Computed values

Calculations on elemental ruthenium [Fm-3m] (under equibiaxial tensile strain in the (111) plane, relaxed along the normal) with r2SCAN (remark: run without spin, though a magnetic state lies lower at the highest stress; past the first instability in r2SCAN) yield an out-of-plane strain at 4% biaxial strain of -1.8 %, an out-of-plane strain at 6% biaxial strain of -2.7 %, an out-of-plane strain at 8% biaxial strain of -3.6 %, an out-of-plane strain at 10% biaxial strain of -4.7 %, an out-of-plane strain at 12% biaxial strain of -5.8 % and an out-of-plane strain at 14% biaxial strain of -7.2 %. Calculations on (Ca, Ta) co-doped monoclinic ZrO2 (P21/c) with 6.25% Ca and 12.5% Ta on the cation sites (zero pressure, one Zr26Ta4Ca2O64 SQS) with r²SCAN+rVV10 yield an O effective coordination number of 3.3 and an average bond length of O of 2.129 Å.